Task: estimate the r2SCAN+rVV10 result for the band of the Hf-Cl stretch of Cl bonded to Hf (the higher in wavenumber of 2 such; one mode per cell) at the reacting site after the step O-HfCl3* + N2H4 → O-HfCl2(NHNH2)* + HCl (earlier: HfCl4 binds at O-H and loses Cl as HCl) on α-cristobalite SiO2(101) with 4.9 single silanols per nm² (1.6 nm² cell) (remark: the product may have lower forms).
Answer: average length of the stretching bonds 2.349 Å and Cartesian force constant of the bonded pair projected onto the bond axis 12.6 eV/Å²

Task: estimate the rev-vdW-DF2 result for the band of the Ge-Si stretch of SiH3 bonded to Ge (one mode per cell) at the reacting site after the step SiH3CH3(g) → SiH3* + CH3* (at the two atoms of one dimer (bare Ge and bare Ge)) on H/Si(001)-(2×1) (fully covered apart from the reacting sites) (2.4 nm² cell) (remark: the product may have lower forms).
Answer: average length of the stretching bonds 2.386 Å